Within HSE06, Na2ZnGeBr6 (space group R3, rhombohedral) is found to have a computed direct gap E_g^dir of 4.21 eV and a computed fundamental gap including spin–orbit effects of 4.11 eV.
Within HSE06, C16H20CuMo6N6O22 (space group P-1, triclinic) is found to have a computed direct gap E_g^dir of 3.82 eV.
Ba3Y2O6 (space group I4/mmm) was studied in HSE06, where its computed direct gap E_g^dir equals 3.99 eV and its computed fundamental gap including spin–orbit effects equals 3.99 eV.
Within HSE06, Ra2ScPuO6 (space group Fm-3m, cubic) is found to have a computed direct gap E_g^dir of 2.83 eV.
Within HSE06, Sr2ZnHfS5 (space group Cmc21) is found to have a computed direct gap E_g^dir of 2.00 eV, a computed fundamental gap including spin–orbit effects of 1.91 eV and a computed lowest direct bandgap including spin-orbit interaction of 2.00 eV.
Cs2Cr2UO9(NO3)2 (space group P-1, triclinic) was studied in HSE06, where its computed direct gap E_g^dir equals 3.96 eV, its computed fundamental gap including spin–orbit effects equals 3.93 eV and its computed lowest direct bandgap including spin-orbit interaction equals 3.93 eV.
Tl2VF5 (space group C2/c, monoclinic) was studied in HSE06, where its computed direct gap E_g^dir equals 3.56 eV and its computed fundamental gap including spin–orbit effects equals 3.54 eV.
Within HSE06, Cs3TlCe2Se6 (space group C2/m) is found to have a computed direct gap E_g^dir of 1.22 eV, a computed fundamental gap including spin–orbit effects of 1.08 eV and a computed lowest direct bandgap including spin-orbit interaction of 1.08 eV.
Within HSE06, CsRa2Ni2F9 (space group R3m, rhombohedral) is found to have a computed direct gap E_g^dir of 6.37 eV and a computed fundamental gap including spin–orbit effects of 6.35 eV.
Within r2SCAN+U+rVV10, V(CO3)2 (space group P-1, triclinic) is found to have a computed direct gap E_g^dir of 1.32 eV.
Within GW (G0W0@r2SCAN), ordered Mg0.5Zn0.5Se (space group Pmn21, orthorhombic) is found to have a computed direct gap E_g^dir of 3.56 eV, a spectral weight of the quasiparticle peak at the VBM of 0.79, a Z_CBM of 0.82, a computed fundamental gap including spin–orbit effects of 3.45 eV and a computed lowest direct bandgap including spin-orbit interaction of 3.45 eV.
Within HSE06, Cs3TlZn2Br8 (space group P-3m1, trigonal) is found to have a computed direct gap E_g^dir of 4.58 eV, a computed fundamental gap including spin–orbit effects of 3.86 eV and a computed lowest direct bandgap including spin-orbit interaction of 4.33 eV.
SrHgTi2O6 (space group C2/c) was studied in r2SCAN, where its computed direct gap E_g^dir equals 3.59 eV and its computed fundamental gap including spin–orbit effects equals 3.54 eV.
Ca6Cr2N6H (space group R-3) was studied in r2SCAN, where its computed direct gap E_g^dir equals 0.26 eV.
Within HSE06, Sr2MgRuO6 (space group R-3, rhombohedral) is found to have a computed direct gap E_g^dir of 1.16 eV.
Within HSE06, RaCuAs (space group P63/mmc) is found to have a computed direct gap E_g^dir of 0.45 eV, a computed fundamental gap including spin–orbit effects of 0.10 eV and a computed lowest direct bandgap including spin-orbit interaction of 0.39 eV.